First-principles data

[DFT-LDA] niobium tungsten carbide (NbW3C4) in Pm-3m, cubic (remark: doubtful: the cell and its end members may not have kept one structure): E_mix (ref. NbC and WC, both Fm-3m) = -20.97 meV atom⁻¹